DFT results

Crystal; Symmetry; Functional; Result
SmNi3Ge2; P6/mmm; PBE; V/N 15.5 A^3/atom
RbTl₃InF₇; P1; HSE06; theoretical energy band gap 4.96 eV
CsAlF4; I41/a; r2SCAN; "ρ 3.29 g/cm³; formation energy ΔE_cp relative to the most competing phases 75 meV per atom; cohesive energy E_c 4.88 eV per atom"
Cs₂RbHgF₅; Pmm2; PBEsol; magnetic moment 0.00 μB/atom